According to r2SCAN+D3(BJ), AlAs(110) surface (10.0 Å thin film) has an electron affinity of 4.45 eV. In experiments on AlAs (F-43m), the electron affinity is 3.5 eV (300 K).
At the DFT-PBEsol level, a neutral N vacancy (site 6 of 6) in In5AlN6 [P3m1] (36-atom cell, from the pure elements) (remark: doubtful) shows a ΔE$_{f}$ of 2.19 eV.